cubic BBeMg [F-43m, #216] / PBE / density: 2.05 g/cm^3 / E_hull (compound itself excluded from the hull): 483 meV/atom / cohesion energy: 3.41 eV/atom / total density of states (TDOS) at EF: 0.41 per eV per atom
hexagonal N5ScTa4 [P6_3/mmc, #194] / r2SCAN / density: 12.97 g/cm^3 / E_hull (compound itself excluded from the hull): 23 meV/atom / cohesion energy: 7.52 eV/atom / total density of states (TDOS) at EF: 0.024 per eV per atom
Ag3Al [Pm-3m] / r2SCAN / density: 8.74 g/cm^3 / E_hull (compound itself excluded from the hull): 42 meV/atom / cohesion energy: 3.07 eV/atom / total density of states (TDOS) at EF: 0.28 per eV per atom; vs observed: Ag3Al (Mn type (cP20), P4332): density = 8.7 g/cm³
AlNaO6Si2 jadeite / PBE / density: 3.22 g/cm^3 / E_hull (compound itself excluded from the hull): 31 meV/atom / cohesion energy: 5.96 eV/atom; vs observed: density = 3.33 g/cm³ (jadeite, polycrystal, natural jade)
Mg2SnO4 [P4122] / r2SCAN / density: 4.76 g/cm^3 / E_hull (compound itself excluded from the hull): -11 meV/atom / cohesion energy: 5.09 eV/atom; vs observed: Mg2SnO4 (Fd-3m): density = 4.74 g/cm³
HfFeSi2 [Immm] / r2SCAN / density: 8.63 g/cm^3 / E_hull (compound itself excluded from the hull): 2 meV/atom / cohesion energy: 5.67 eV/atom / total density of states (TDOS) at EF: 0.40 per eV per atom
cubic Eu3NZn [Pm-3m, #221] / r2SCAN / density: 7.08 g/cm^3 / E_hull (compound itself excluded from the hull): 86 meV/atom / cohesion energy: 3.14 eV/atom / total density of states (TDOS) at EF: 2.04 per eV per atom
CsKV2Cl6 [P-6m2] / r2SCAN+rVV10 / density: 3.19 g/cm^3 / E_hull (compound itself excluded from the hull): 5 meV/atom / cohesion energy: 3.99 eV/atom
monoclinic Cr2KO4 [P2_1/m, #11] / r2SCAN+U / density: 3.70 g/cm^3 / E_hull (compound itself excluded from the hull): 39 meV/atom / total density of states (TDOS) at EF: 0.43 per eV per atom
zircon-type CaCrO4 / r2SCAN+U / density: 3.17 g/cm^3 / E_hull (compound itself excluded from the hull): -184 meV/atom; vs observed: density = 3.14 g/cm³ (chromatite)
orthorhombic Cu3Se2Te2V [Cmm2, #35] / r2SCAN / density: 5.73 g/cm^3 / E_hull (compound itself excluded from the hull): 2 meV/atom / cohesion energy: 3.68 eV/atom
tetragonal Fe4P2Sc [P4_2/mnm, #136] / r2SCAN / density: 6.00 g/cm^3 / E_hull (compound itself excluded from the hull): 19 meV/atom / cohesion energy: 4.82 eV/atom / total density of states (TDOS) at EF: 0.62 per eV per atom
BaNiCrF7 [Imma] / PBE / density: 4.12 g/cm^3 / cohesion energy: 4.61 eV/atom
tetragonal HgK2Se4Sn [I-42m, #121] / r2SCAN+rVV10 / density: 5.28 g/cm^3 / E_hull (compound itself excluded from the hull): -26 meV/atom / cohesion energy: 2.99 eV/atom; vs observed: HgK2Se4Sn (tetragonal): density = 5.237 g/cm³ (calculated from X-ray cell)
triclinic FeHg2O6W [P-1, #2] / r2SCAN+U / density: 7.43 g/cm^3 / E_hull (compound itself excluded from the hull): 65 meV/atom
Na5GaO4 [P-4m2] / r2SCAN / density: 2.93 g/cm^3 / E_hull (compound itself excluded from the hull): 49 meV/atom / cohesion energy: 3.61 eV/atom; vs observed: Na5GaO4 (orthorhombic, Pbca): density = 3.04 g/cm³
hexagonal Ca2IIrNi [P-6m2, #187] / r2SCAN / density: 6.09 g/cm^3 / E_hull (compound itself excluded from the hull): -19 meV/atom / cohesion energy: 4.27 eV/atom / total density of states (TDOS) at EF: 0.49 per eV per atom
orthorhombic FeGe3O8 [Cmmm, #65] / r2SCAN+U / density: 5.84 g/cm^3
orthorhombic Eu2O4Si [C222_1, #20] / r2SCAN+rVV10 / density: 6.62 g/cm^3 / E_hull (compound itself excluded from the hull): 65 meV/atom / cohesion energy: 6.23 eV/atom; vs observed: Eu2O4Si (monoclinic, P21/c): density = 6.67 g/cm³ (single crystal, 293 K)
cubic Ga3Lu [Pm-3m, #221] / r2SCAN / density: 8.84 g/cm^3 / E_hull (compound itself excluded from the hull): -25 meV/atom / cohesion energy: 3.71 eV/atom / total density of states (TDOS) at EF: 0.41 per eV per atom
NbCo2B [P21/c] / r2SCAN / density: 8.54 g/cm^3 / E_hull (compound itself excluded from the hull): 47 meV/atom / cohesion energy: 5.90 eV/atom / total density of states (TDOS) at EF: 0.45 per eV per atom
trigonal Cl6Li3Y [P-31m, #162] / r2SCAN / density: 2.34 g/cm^3 / E_hull (compound itself excluded from the hull): 56 meV/atom / cohesion energy: 3.90 eV/atom
CsFeSiO4 [Pna21] / r2SCAN+U / density: 3.83 g/cm^3 / E_hull (compound itself excluded from the hull): -30 meV/atom
monoclinic Cl4NbOTl [C2, #5] / r2SCAN+rVV10 / density: 4.53 g/cm^3 / E_hull (compound itself excluded from the hull): -9 meV/atom / cohesion energy: 4.26 eV/atom